Calculated properties

| compound | theory | In–H internuclear separation for the new bond in the first-listed product [angstrom] | Mayer bond order between the newly bonded In and H atoms in the first product | In Hirshfeld charge (first product) [e] | distance between the newly bonded Si and Cl atoms in the second product [angstrom] | MBO(Si–Cl) for the new bond in the second product | Hirshfeld charge at the Si center of the second product [e] |
|---|---|---|---|---|---|---|---|
| homogeneous gas reaction in which InH2Cl and SiH4 swap ligands to yield InH3 and SiH3Cl | ωB97X-D3(BJ) | 1.72 | 0.96 | 0.45 | 2.05 | 1.13 | 0.34 |